DFT results

hydroxylated α-Al2O3(0001), with 15.3 bridging OH per nm², N atom (in C4H13AlN; bonded to 3 C and Al) of the adsorbed product of the step O-H* + AlH3(NEtMe2) → O-AlH2(NEtMe2)* + H2, coverage 0.73 per nm² by PBEsol ΔSCF on r2SCAN+rVV10 geometries (remark: not checked against measurements; the product may have lower forms) -> core-level N 1s binding-energy shift (relative to N bonded to 3 C and Al in gaseous AlH3(NEtMe2)) -1.90 eV